Q: What does r²SCAN+rVV10 give for a Br atom (bonded to H, and to Ir of the surface; donating an H bond to O) of intact adsorbed HBr on O-covered Ir(111) (0.25 ML, fcc sites, 2×2) (adsorbed at a surface density of 0.98 × 10¹⁴ per cm²) (remark: at best metastable, as a reacted form is lower)?
A: The bonded Br–H distance is 1.46 Å, the Br(adsorbate)-Ir(surface) bond distance is 2.62 Å, the H···A contact length of the donated hydrogen bond (A = O) is 1.93 Å and the vertical position with respect to the top non-H surface atom prior to adsorption is 1.4 Å.